Simulation summary

1. C(111):H diamond surface, one H per top C atom, etch step (*C)3CH + Br(g) → (*C)3C• + HBr(g) (Br• taking H), surface unit cell of 0.88 nm²: r2SCAN+rVV10 (remark: the gas has taken charge in one state, which semilocal DFT tends to put too low; without the halogen atom's spin-orbit coupling) zero-point correction to the adsorption energy before reaction 0 eV